Simulation summary

Calculations on the band of the Si-H stretch of SiH bonded to three Si (2 modes per cell) at the reacting site before the step Si-H* + HfCp(NMe2)3 → Si-Hf(C5H5)(NMe2)2* + HNMe2 on Si(100)-(2×1), with one H on each dimer atom (1.2 nm² cell) with r²SCAN+rVV10 yield an average length of the bonds undergoing the stretching vibration of 1.493 Å and a Cartesian force constant of the bonded pair projected onto the bond axis of 16.1 eV/Å². Calculations on the band of the antisymmetric Si-C stretch of CH3 bonded to Si (mixed with the skeletal bend at Si bonded to two C, Cl and O; rock of CH3 bonded to Si; one mode per cell) at the reacting site after the step O-H* + SiMe3Cl → O-SiMe2Cl* + CH4 on hydroxylated α-cristobalite SiO₂(101) (single silanols, 4.9 OH/nm²) (1.6 nm² cell) with DFT-PBEsol (remark: the product may have lower forms) yield an average length of the bonds undergoing the stretching vibration of 1.845 Å. Calculations on the band of the antisymmetric N-H stretch of weakly hydrogen-bonded NH2 bonded to Si (9 modes per cell) on β-Si3N4(0001) with 6.0 NH2 and 6.0 NH per nm² (1.5 nm² cell) with DFT-PBEsol yield an average length of the bonds undergoing the stretching vibration of 1.023 Å. With r²SCAN+rVV10, we obtain for the band of the Si-N stretch of NH bonded to Al and Si (mixed with the skeletal bend at Si bonded to three C and N; bend of NH bonded to three Al; one mode per cell) at the reacting site after the step N-H* + SiMe3(NMe2) → N-SiMe3* + HNMe2 on (10-10) face of AlN whose topmost Al atoms each carry one NH₂ and whose topmost N atoms each carry one H (0.9 nm² cell) (remark: the product may have lower forms) an average length of the bonds undergoing the stretching vibration of 1.734 Å, a Cartesian force constant of the bonded pair projected onto the bond axis of 19.0 eV/Å² and a fraction of the band's vibrational character from the assigned motion of 36 %.